First-principles data

- an extra Sb atom in amorphous AlN, mean over cells' lowest sites: PBEsol on r2SCAN geometries (remark: not checked against measurements; a learned potential made the glass) trap level E_t − E_v (+2/+1) 0.20 eV
- α-aluminum oxide (R3̄c), Al-site Na, net spin moment: 2 μB for charge +2, 3 μB for charge +1, metastable defect configuration for charge +1: DFT-HSE06 (remark: the spin is unsure) trap level E_t − E_v (+2/+1) 0.40 eV, trap depth E_c − E_t (+2/+1) 7.71 eV
- Zr_Mo–H_ad complex in free-standing monolayer 2H-MoSe₂: dielectric-dependent range-separated hybrid r2SCAN (remark: depends on the cell's size; the same atoms are lower as another defect; a charge is only barely stable; such values missed their lab check) trap level E_t − E_v (+1/0) 0.11 eV, trap depth E_c − E_t (+1/0) 2.32 eV, position of the +1/0 defect transition level relative to E_vac -5.87 eV
- CdTe (cadmium telluride), Cd-site Ta: DFT-HSE06 (remark: spin-orbit coupling matters here, and is left out; less sure for a partly filled d or f shell; a charge may not be stable) trap level E_t − E_v (+3/+2) 0.13 eV, trap depth E_c − E_t (+3/+2) 1.45 eV
- an adatom of vanadium on free-standing monolayer 2H-MoS2: DFT-HSE06 (remark: such values missed their lab check) trap level E_t − E_v (+1/0) 1.50 eV, trap depth E_c − E_t (+1/0) 0.73 eV, position of the +1/0 defect transition level relative to E_vac -4.88 eV
- ordered AlSb₀.₁₂₅As₀.₈₇₅ (F4̄3m), Sb-site B, ordered alloy: r2SCAN with HSE06 band edges trap level E_t − E_v (−1/−2) 0.73 eV, trap depth E_c − E_t (−1/−2) 0.93 eV
- luzonite Ga₀.₇₅Al₀.₂₅As (P4̄3m), interstitial H, ordered alloy: DD-RSH-CAM (remark: a lower state may be missing; this method missed its lab check) trap level E_t − E_v (+1/−1) 0.91 eV, trap depth E_c − E_t (+1/−1) 0.98 eV
- zinc-blende GaP (F-43m), Mg on Ga's site next to O on P's site, in its lowest form at each charge: DFT-r2SCAN (remark: not checked against measurements) trap level E_t − E_v (0/−1) 1.34 eV, pressure derivative of the (0/-1) level position above the valence-band maximum 32 meV/GPa, d(E_C − E_T)/dp, 0/-1 level -52 meV/GPa